Computed values

Q: What does r2SCAN molecular dynamics give for one impact of a neutral 25 eV Ar atom on bare MgO(100) (incident along the normal, aimed at a point 0.1 Å from the middle of the widest gap between the top atoms, on a line that passes 1.40 Å from O at the top and 1.45 Å from Mg at the top, slab at 0 K) (remark: not checked against measurements; one trajectory, not a mean)?
A: The polar exit angle θ_f of scattered Ar, measured from the normal is 8 ° and the total scattering angle of reflected Ar with respect to the incident beam direction is 172 °.